Within ωB97M-V//ωB97X-D3(BJ), gaseous Mo(NMe2)3 (name: tris(dimethylamido)molybdenum) is found to have an E(anion, optimized) − E(anion, neutral geometry) of -0.07 eV.